GGA-PBEsol predicts that NbW₂TiC₂ (space group Pm, no. 6) has a lowest zone-centre optic mode frequency (negative when imaginary) of 137.6 cm⁻¹, an e-ph coupling constant of 0.312 and an electronic mean free path at T = 300 K of 8.482 nm.